First-principles data

Q: What does PBEsol give for O substituting for N (site 2 of 4) in GeSi2N4 (space group P21/m) (1 in 16)?
A: The net μ_spin per cell is 1 Bohr magnetons and the max. atomic spin moment ms is 0.121 Bohr magnetons.

Q: What does PW91 give for a (001)-oriented ZnP2O6 surface (space group C2/c, No. 15) (4.7 Å thick)?
A: The calculated min. direct gap is 2.885 eV.